{"formula": "Sr2Zr3O8", "sg": "#12", "case": "under an applied pressure of 12 GPa", "xc": "HSE06", "calculated bandgap energy [eV]": 5.6}
{"formula": "Ba4Bi2S", "sg": "#139", "xc": "r²SCAN+D4", "calculated bandgap energy [eV]": 0.9}
{"formula": "Zn5SeTe4", "sg": "#8", "xc": "HSE06", "calculated bandgap energy [eV]": 2.1}
{"formula": "strontium trisulfide (SrS3)", "sg": "#41", "xc": "B3LYP", "calculated bandgap energy [eV]": 2.6}
{"formula": "Sr3SnS", "sg": "#221", "xc": "HSE06", "calculated bandgap energy [eV]": 0.4}
{"formula": "silicon(II) sulfide (SiS)", "sg": "#74", "xc": "GW (G0W0 from HSE06)", "calculated bandgap energy [eV]": 1.6}
{"formula": "Be2Ge2P3Bi", "sg": "C2", "xc": "WC", "calculated bandgap energy [eV]": 0.2}
{"formula": "HfMoSi", "sg": "#189", "xc": "PBEsol", "calculated bandgap energy [eV]": 0.0}
{"formula": "HfSeTe", "sg": "P21/m", "xc": "HSE06+D3(BJ)", "calculated bandgap energy [eV]": 0.3}
{"formula": "Ga2STe2", "sg": "#44", "case": "(100)-plane biaxial strain: +1.5%", "xc": "r2SCAN", "calculated bandgap energy [eV]": 1.9}
{"formula": "tantalum(IV) selenide (TaSe2)", "sg": "#166", "case": "at the lattice parameters of TaS2", "xc": "HSE06+D3(BJ)", "calculated bandgap energy [eV]": 0.0, "measured": "unstrained TaSe2 (2H, P63/mmc): band gap 0 eV (a metal, no gap)"}
{"formula": "vanadium(IV) telluride (VTe2)", "sg": "#186", "case": "+2.25% biaxial strain parallel to (0001), zero out-of-plane strain", "xc": "PBEsol+DMFT", "calculated bandgap energy [eV]": 0.0}